Computed values

Formula & Symmetry & Case & Functional & E$_{form}$ [eV] \\
\hline
Sr10As2Se7 & C2/m & neutral Se vacancy, Se-rich & r²SCAN & 5.1 \\
Cd$_6$Te$_5$S & P31m & neutral vacancy on the cadmium sublattice (V$_\text{Cd}$), in the cadmium-rich limit & r2SCAN+rVV10 & 2.7 \\
NaCa$_3$GeSe$_3$ & I$\bar{4}$3m & neutral vacancy on the selenium sublattice (V$_\text{Se}$), in the selenium-rich limit & r²SCAN & 4.8 \\
Zr$_{13}$Ta$_3$N$_{16}$ & Pm$\bar{3}$m & neutral vacancy on the nitrogen sublattice (V$_\text{N}$), in the nitrogen-rich limit & r²SCAN & -0.1 \\
LuBi(BO$_3$)$_2$ & R$\bar{3}$ & neutral vacancy on the oxygen sublattice (V$_\text{O}$), in the oxygen-rich limit & r²SCAN & 5.8 \\
BaCoN & Pnma & neutral N vacancy, N-rich & r²SCAN & 3.1 \\
Lu$_{15}$Co$_{19}$Ni$_{14}$ & R3m & neutral vacancy on the nickel sublattice (V$_\text{Ni}$), in the nickel-rich limit & r²SCAN & 0.1 \\
LiIn5Se4S4 & F-43m & neutral In vacancy, In-rich & r2SCAN+rVV10 & 4.1 \\
CaMnSiO$_5$ & C2/c & neutral vacancy on the oxygen sublattice (V$_\text{O}$), in the oxygen-rich limit & PBE0 & 1.4 \\
Sr$_2$Cd$_2$P$_2$Se & R$\bar{3}$m & neutral vacancy on the selenium sublattice (V$_\text{Se}$), in the selenium-rich limit & r²SCAN & 5.1 \\
SrPbTe2 & P4/mmm & neutral Te vacancy, Te-rich & r2SCAN+rVV10 & 3.0 \\
Sc$_3$CoPt$_2$ & Cmmm & neutral vacancy on the cobalt sublattice (V$_\text{Co}$), in the cobalt-rich limit & r²SCAN & 0.9 \\
GeSbTe3 & R-3 & neutral Sb vacancy, Sb-rich & r2SCAN+rVV10 & 1.0 \\
Ag$_{24}$Si$_7$BO$_{32}$ & R3 & neutral vacancy on the oxygen sublattice (V$_\text{O}$), in the oxygen-rich limit & r²SCAN & 0.1 \\
La$_2$AuSi$_2$ & C2/m & neutral vacancy on the lanthanum sublattice (V$_\text{La}$), in the lanthanum-rich limit & r²SCAN & 2.7 \\
LiMgAl$_4$V$_6$O$_{16}$ & R3m & neutral vacancy on the oxygen sublattice (v$_\text{O}$), in the oxygen-rich limit & r²SCAN & 5.8 \\